Simulation summary

With PBE, we obtain for the ZnCdO2 (11-20) surface [R3m] (film 5.1 angstroms in thickness) a calculated minimum direct band gap of 1.079 eV.

Calculations on B3 MgO with MS2 yield a calculated minimum direct band gap of 3.909 eV. In experiments on MgO (rock salt, Fm-3m), the band gap is 7.7 eV.

With PBEsol, we obtain for the (10-10) surface of Sr4SSe3 [R-3m] (5.0 Å film) (remark: doubtful: the gap is so narrow that the bands may be crossed or inverted) a calculated minimum direct band gap of 0.029 eV.

Calculations on the GaAl2P2As (010) surface [Imm2] (film 17.6 angstroms in thickness) with PBE yield a calculated minimum direct band gap of 1.597 eV.